{"formula": "zircon VScO₄", "case": "(100) surface, atoms: as cut, against: InP", "xc": "r2SCAN+rVV10", "semilocal ionisation energy [eV]": 7.91, "semilocal electron affinity [eV]": 4.89}